CaHfO3 (Pnma): calculated and measured properties

### Formation energy
| source | value | notes |
|---|---|---|
| r²SCAN+rVV10 | -3.637 eV/atom | calculated |
| expt. | -433 kcal/mol, or -3.755 eV/atom | formation enthalpy, 298 K |
| expt. | -425.1 kcal/mol, or -3.687 eV/atom | formation enthalpy, 298 K |